Computed values

r²SCAN+rVV10 run on non-crystalline GeS2, reaction Ge-S + NH3 → Ge-NH2 + H-S of one molecule with one Ge-S bond, at a typical Ge–S–Ge linkage of 99°, breaking bond 2.21 Å, target Ge bonded to 4 S, leaving S to 2 Ge (remark: this method missed its lab check on reaction energies; a learned potential made the glass) finished: reaction energy (from the free gas and the empty glass, negative if favourable) = 0.51 eV
RPBE//rev-vdW-DF2 run on reaction Ni(dmap)* + H* → Ni* + Hdmap* on Al-terminated NiAl(100), Hdmap: 1-dimethylamino-2-propanol, dmap: 1-dimethylamino-2-propoxide (remark: this method puts whole depositions too far uphill) finished: reaction energy (each species adsorbed separately) = 1.62 eV
ωB97M-V//r²SCAN+rVV10 run on MgF2(110), ligand transfer F* + SiHCl(CH3)2 → Cl* + SiHF(CH3)2, which hands Cl to a top Mg atom (originally bonded to 5 F), 1.58 nm² cell (remark: not checked against measurements; the ligand ends on another atom) finished: reaction energy (from the most strongly bound state found to the separated products) = 1.26 eV
rev-vdW-DF2 run on reaction Zr(CH3CH(CH2)CH3)I3* → Zr(CH3C(CH2)CH3)I3* + H* on Al-terminated D023-ZrAl3(110) (remark: this method puts whole depositions too far uphill) finished: reaction energy (each species adsorbed separately) = 0.02 eV
RPBE//rev-vdW-DF2 run on cleavage of SiH4* into SiH3* and H* on the (0001) face of ruthenium predosed with 3.1 Me-amd per square nanometre, 1.59 nm² cell, Me-amd: N,N'-dimethylacetamidinate (remark: not checked against measurements; an adsorbed state may be short-lived; it may split as it lands) finished: reaction energy (each species adsorbed separately) = -1.11 eV
r²SCAN+rVV10//rev-vdW-DF2 run on elementary step SiH4* → SiH3* + H* on δ-phase Ni2Si(100) in the b < a < c axis setting (Ni termination) with Cl pre-adsorbed at 5.7 per nm², A = 1.05 nm² (remark: not checked against measurements) finished: reaction energy (each species adsorbed separately) = -0.20 eV
rev-vdW-DF2 run on decomposition of C2H2* to CHC* + H* on the Al/Rh termination of RhAl(110) in the presence of preadsorbed aluminum (15.8 atoms/nm²), A = 1.01 nm² (remark: not checked against measurements; the surface itself rearranges; an adsorbed state may be short-lived) finished: reaction energy (each species adsorbed separately) = 0.78 eV
RPBE//rev-vdW-DF2 run on the reaction HCOOH* → CHOH* + O* on Rh(111) precovered with 1.9 acac per nm², 1.57 nm² cell, acac: acetylacetonate (remark: not checked against measurements) finished: reaction energy (each species adsorbed separately) = 0.58 eV
rev-vdW-DF2 run on SiN(CH3)2* dissociation into N(CH3)2* and Si* on the Si/Ti-terminated Ti5Si3(0001) surface (remark: not checked against measurements; the program warned about an electronic state) finished: reaction energy (each species adsorbed separately) = -0.31 eV
r²SCAN+rVV10//rev-vdW-DF2 run on CH3CHCH(ads) → CH2CHCH(ads) + H(ads) on Si-terminated Mo5Si3(110) (remark: not checked against measurements) finished: reaction energy (each species adsorbed separately) = -0.15 eV
rev-vdW-DF2 run on H2O2* → 2 OH* on Pt(111) (remark: not checked against measurements) finished: reaction energy (each species adsorbed separately) = -1.65 eV
rev-vdW-DF2 run on detachment of the dmap ligand from Al(C2H5)2(dmap)* on Ni2Al3(10-11) (Al-terminated), dmap: 1-dimethylamino-2-propoxide (remark: this method puts whole depositions too far uphill) finished: reaction energy (each species adsorbed separately) = -0.16 eV
rev-vdW-DF2//r²SCAN+rVV10 run on Si0.5Ge0.5(100)-(2×1), with one H on each dimer atom, etch step (*Si)GeH3 + *Ge-H → *Si + *Ge + GeH4(g) (GeH4 leaving, with a neighbour's H; once the site has reacted with 2 H2), at the Ge that starts bonded to H at 1.53, H at 1.53, H at 1.54 and Si at 2.40 Å, whose 2.40 Å bond breaks, 1.22 nm² cell (remark: r2SCAN+rVV10 missed its lab check on desorption; may include the relief of strain in an etched pit; one random arrangement of the alloy) finished: reaction energy (to the separated products) = 1.08 eV, desorption energy of the gaseous product = 0.26 eV
RPBE//rev-vdW-DF2 run on dissociation of adsorbed CH3C(CH2)NCCH3 into adsorbed CH3CNC(CH2)CH2 and H on the Co/Si-terminated CoSi2(110) surface (remark: not checked against measurements; the surface itself rearranges) finished: reaction energy (each species adsorbed separately) = 0.32 eV
optB88-vdW//rev-vdW-DF2 run on dissociation of adsorbed CH3NC into adsorbed CH2NC and H on the Al/Ru-terminated RuAl(110) surface (remark: not checked against measurements) finished: reaction energy (each species adsorbed separately) = 0.31 eV
r²SCAN+rVV10 run on Ge(111)-2×2 with adatoms, otherwise clean, reaction Br* + H* → HBr(g) (recombinative desorption) at an adatom and the nearest rest atom (Ge-Br and Ge-H), surface supercell of 1.66 nm² (remark: not checked against measurements) finished: reaction energy (to the separated products) = 1.64 eV
RPBE//rev-vdW-DF2 run on the reaction HfI2* → HfI* + I* on Hf/N-terminated HfN(100) (remark: this method puts whole depositions too far uphill) finished: reaction energy (each species adsorbed separately) = 0.50 eV
rev-vdW-DF2 run on the reaction Ni(CH2CHCH2)2* + O* → Ni(CH2CHCH2)* + CH2CHCH2O* on Ni(111) (remark: this method puts whole depositions too far uphill) finished: reaction energy (each species adsorbed separately) = 0.53 eV
rev-vdW-DF2//r²SCAN+rVV10 run on bare TiN(100) facet, reaction SiH3(NSi2H6) → SiH3* + NSi2H6* (dissociative adsorption), surface supercell of 1.16 nm² (remark: not checked against measurements; its electronic state is in doubt) finished: reaction energy (from the separated reactants to the product, at the best site found) = -1.52 eV
r²SCAN+rVV10 run on five-coordinate site of α-AlF3(01-12), ligand transfer F* + HCl → Cl* + HF, which hands Cl to a top Al atom (originally bonded to 5 F), cell area 1.92 nm² (remark: not checked against measurements; the ligand ends on another atom) finished: reaction energy (from the most strongly bound state found to the separated products) = 1.65 eV
r²SCAN+rVV10//rev-vdW-DF2 run on dissociation of adsorbed SiF3CH3 to adsorbed CH3 and SiF3 on Si-terminated HfSi(210) (lattice constants b < c < a) (remark: not checked against measurements) finished: reaction energy (each species adsorbed separately) = 0.28 eV
r²SCAN+rVV10 run on GaAs (001) (beta2(2x4) reconstruction, otherwise clean), reaction PH3(g) + CH3* → PH2* + CH4(g) (exchange with a surface group; the molecule's H atom bonds to the surface group's C atom, and the rest of the molecule stays on the surface) at a surface Ga atom at the trench's edge, with an H-terminated As neighbour, 2.55 nm² supercell (remark: not checked against measurements) finished: reaction energy (from the separated reactants to the separated products) = -0.23 eV, reaction energy (from the separated reactants to the separated products, at the best site found) = -0.74 eV, reaction energy (from the separated reactants to the adsorbed products, before desorption) = -0.45 eV, desorption energy of the gaseous product = 0.22 eV
optB88-vdW//rev-vdW-DF2 run on SiI3OC(CH3)(CHC(CH3)(O))(ads) → acac(ads) + SiI3(ads) on NiSi(010) with Ni/Si termination (axes b < a < c), acac: acetylacetonate (remark: not checked against measurements; a lower, chelated state may have been missed; an adsorbate has partly split) finished: reaction energy (each species adsorbed separately) = -1.52 eV
optB88-vdW//rev-vdW-DF2 run on surface reaction of adsorbed AlH(CH3)2I with adsorbed Cu, giving adsorbed AlH(CH3)I and Cu(CH3), on the mixed Al/Cu-terminated (101) face of θ-CuAl2 (remark: this method puts whole depositions too far uphill; a bond is so stretched that an adsorbate may be little more than its pieces) finished: reaction energy (each species adsorbed separately) = 0.31 eV